{"compound": "bcc Hg(001) surface", "system": "t_film = 3.8 Å", "method": "r2SCAN+D3(BJ)", "ionization potential [eV]": 5.56}
{"compound": "chalcopyrite BeSiN2(110) surface", "system": "t_film = 7.2 Å", "method": "rSCAN", "ionization potential [eV]": 6.37}
{"compound": "rutile GeO2", "space_group": "P42/mnm", "system": "(100) surface, 8.8 Å film", "method": "LDA", "ionization potential [eV]": 8.73}
{"compound": "InGaPAs", "space_group": "P3m1", "system": "(11-20) surface, 4.1 Å film", "method": "HSE06@PBE", "ionization potential [eV]": 5.97}
{"compound": "GaAs", "system": "film, in (110) orientation,, thickness of about 8 Å, with substitution of the outermost As by Sb", "method": "LDA", "ionization potential [eV]": 4.69}
{"compound": "InN(10-10) surface", "system": "t_film = 6.1 Å", "method": "r2SCAN", "ionization potential [eV]": 5.27}
{"compound": "Ag2O", "system": "film, in (111) orientation,, thickness ≈ 11 Å", "method": "PBEsol", "ionization potential [eV]": 5.05}
{"compound": "ZrSiC2", "space_group": "P63mc", "system": "(10-10) surface, 14.2 Å film", "method": "PBE0@PBE", "ionization potential [eV]": 3.85}
{"compound": "10H-PbI2", "system": "two-dimensional (2D) nanosheet, 2L", "method": "r2SCAN+rVV10", "ionization potential [eV]": 6.60}
{"compound": "SrSO3", "space_group": "P21/m", "system": "(010) surface, 7.9 Å film", "method": "r2SCAN", "ionization potential [eV]": 5.88}
{"compound": "antifluorite Mg2Si(110) surface", "system": "t_film = 11.2 Å", "method": "HSE06", "ionization potential [eV]": 4.22}
{"compound": "PbCaB4C4(100) surface", "space_group": "I422", "system": "t_film = 8.1 Å", "method": "HSE06@PBE", "ionization potential [eV]": 4.69}
{"compound": "β-NaS(11-20) surface", "system": "t_film = 4.5 Å", "method": "HSE06@PBE", "ionization potential [eV]": 4.56}
{"compound": "Cr2Cl3Br3", "space_group": "R3", "system": "sheet, 2 layers", "method": "rev-vdW-DF2", "remark": "doubtful", "ionization potential [eV]": 5.99}
{"compound": "GeBiGaSe4", "system": "two-dimensional (2D) nanosheet", "method": "r2SCAN", "ionization potential [eV]": 5.54}
{"compound": "MoWTa2N4(010) surface", "space_group": "Cm", "system": "t_film = 6.1 Å", "method": "BLYP", "ionization potential [eV]": 3.38}